Computed values

Compound & Space group & Case & Theory & Vacuum work function [eV] \\
\hline
LaCu2GaGe & P4/nmm & (100) surface, 6.3 Å film & DFT (PBEsol) & 3.72 \\